Computed values

## S (P3<sub>2</sub>21), applied [1-100]–[11-20] shear of +1.2%
PBEsol0 results
theoretical energy band gap: 4.03 eV
experimental value: unstrained S (Fddd): band gap = 2.6 eV (300 K)